First-principles data

Formula & Symmetry & System & Functional & Remark & Result \\
\hline
SnGe$_2$ & I4/mmm & - & GFN1-xTB (tight binding) & - & shear modulus (Hill average) 44.48 GPa; Young's modulus (Hill average) 120.7 GPa; energy relative to the P3m1 structure 68.83 meV/atom \\
MnTe (manganese(II) telluride) & Cmcm & +1.5% biaxial strain parallel to (001) & PBEsol & - & magnetic moment 0.00 μB per atom \\
Li$_2$Ni$_3$SbO$_8$ & R$\bar{3}$m & - & r²SCAN & - & magnetic moment 0.21 μB per atom \\
PbZnS$_2$ & P$\bar{4}$m2 & - & BLYP & - & electron effective mass 0.36 electron masses \\
Sr$_3$Hf$_2$SnO$_9$ & P$\bar{3}$m1 & - & r²SCAN & - & electron effective mass 0.54 electron masses \\
BiPb2TaO6 & Pmm2 & - & PBE & - & calculated smallest direct gap 1.896 eV \\
α-cristobalite silicon dioxide & P4$_1$2$_1$2 & +2% [001] uniaxial strain, lateral dimensions fixed & PBEsol & - & lowest optical phonon at the zone centre (negative if imaginary) 11.85 cm⁻¹ \\
Fe$_4$O$_3$S$_3$ & R32 & - & PBE & not the ground state; doubtful: the run may have ended in a false, metastable or unconverged electronic or spin state & lattice constant a 5.292 Å; lattice constant c 15.22 Å; density 4.960 g/cm³; mean distance to the nearest neighbour 2.068 Å; shortest distance from O to its first shell of neighbours 2.007 Å; longest distance from O to its first shell of neighbours 2.041 Å \\